DFT results

Within r²SCAN+rVV10, Cs2 Np1 S4 Sn1 in P2/m, #10 is found to have a distance to the next valence band of its spin of 0.52 eV.

Within r²SCAN+U, CaCoF5 in P21/c is found to have a hole mass (along b) of 24 m_e, a hole mass (at 19° from [101]) of 27 m_e and a hole mass (along [10−1]) of 49 m_e.

Within r2SCAN meta-GGA, Sr2Cu3GaAl4 in P-4m2 is found to have a quadrupole coupling size (Ga) of 18.4 MHz and a highest NQR line (Ga) of 9.22 MHz.

B1 Fe1 H2 O6 P1 in P3₂21, #154 was studied in HSE06 hybrid DFT, where its calculated band gap equals 3.98 eV.

LiAgF5 in I-4 was studied in r2SCAN meta-GGA, where its shear modulus equals 15.6 GPa, its Young's modulus equals 40.4 GPa, its Poisson ratio equals 0.30, its density equals 3.92 g/cm³, its hydrostatic bulk modulus equals 27.9 GPa and its universal anisotropy index equals 4.1.

Li₇CmO₆ in P1, #1 was studied in r2SCAN meta-GGA, where its nearest neighbours (Li–O) equals 1.84 Å and its nearest neighbours (Cm–O) equals 2.09 Å.

Within r2SCAN meta-GGA, Ga1 Gd4 S9 Sb1 in Aea2, #41 is found to have a largest spin moment within a sphere of 6.97 μB, a mean spin splitting in the top 1 eV of filled states of 0.005 eV, a mean spin splitting in the bottom 1 eV of empty states of 0.003 eV and a best other order less best altermagnet of 0.0 meV per magnetic atom.

ZnPaBr6 in C2/m was studied in r²SCAN+rVV10, where its sizes of spin moments (with spin-orbit coupling, Pa) equals 0.89 μB and its net spin moment (with spin-orbit coupling) equals 0.93 μB per formula unit.